Calculated properties

HSE06-D3(BJ)//r²SCAN+rVV10 predicts that the reaction SiH4(g) → SiH3* + H* (dissociative adsorption; SiH3 goes to the C atom and H to the Si atom) at an atom of a step's edge and a top atom bonded to it (bare Si and bare C) on otherwise H-terminated 4H-SiC(000-1) with bilayer steps (cell cross-section 2.62 nm² parallel to the surface) (remark: r2SCAN+rVV10 missed its lab check on barriers) has a surface reaction barrier from the adsorbed reactant, E$_{act}$ of 0.12 eV, an E$_{TS}$ − E(separated reactants) of -0.36 eV, a reverse reaction barrier of 2.93 eV and an energetic span δE, max(E$_{j}$ − E$_{i}$) with state j after state i of 0.12 eV.

optB88-vdW//r²SCAN+rVV10 predicts that the reaction MoCl5 → MoCl4* + Cl* at a full inhibitor layer of phenol (bound by phenol → C6H5O* + ½ H2; 2.6 per nm²) on clean molybdenum (110) surface (cell footprint 1.54 nm²) (remark: not checked against measurements; the adsorbed precursor is ionized, so this holds only at about one per cell) has an E$_{TS}$ − E$_{IS}$, with the adsorbed state as initial state (IS) of 0.73 eV.